Computed values

Si3C2Ge [Cm, no. 8], (010) surface, 9.3 Å thin film / DFT-HSE06 / DOS within ~0.2 eV of EF 0.147 states/eV per atom
RhY2Si2 [P4/mbm, no. 127], (100) surface, 13.0 Å thin film / DFT-PBEsol / DOS within ~0.2 eV of EF 0.686 states/eV per atom
SnMn3 [P6_3/mmc, no. 194], (0001) surface, 6.4 Å thin film / DFT (LDA) / DOS within ~0.2 eV of EF 1.550 states/eV per atom / spin polarization near EF 14.38 % / maximum local spin moment 2.106 μB
SnSc2N, (11-20) surface slab, around 10 Å in thickness, indices relative to the ordered structure's axes, outermost Sc exchanged for Al / DFT-r2SCAN / DOS within ~0.2 eV of EF 0.321 states/eV per atom
GaCo3, (100) surface slab, slab thickness of about 7 Å / DFT-HSE06 / DOS within ~0.2 eV of EF 0.275 states/eV per atom / spin polarization near EF -12.79 % / maximum local spin moment 1.903 μB
AgSrGe3 [I4mm, no. 107], (100) surface, 9.1 Å thin film / r2SCAN+D3(BJ) (remark: doubtful) / DOS within ~0.2 eV of EF 0.257 states/eV per atom
Al4AuPtBa2, (010) surface slab, around 8 Å in thickness, indices relative to the ordered structure's axes, outermost Al exchanged for In / DFT-PBEsol / DOS within ~0.2 eV of EF 0.776 states/eV per atom
Sc2ZnAl3 [P63/mmc], (10-10) surface, 13.8 Å film / DFT-PBEsol / DOS within ~0.2 eV of EF 0.805 states/eV per atom